Crystal; Symmetry; Theory; Result
Ta2C; Pnnm; DFT (r2SCAN); "ε″ (interband, 0.5 eV) 47; ε″ (interband, 0.75 eV) 39; ε″ (interband, 1 eV) 33; ε″ (interband, 1.25 eV) 27; ε″ (interband, 1.5 eV) 24; ε″ (interband, 2 eV) 19"
Cu5Pt2; #12; DFT (r2SCAN); "ε″ (interband, 3 eV) 10; ε″ (interband, 5 eV) 5.0"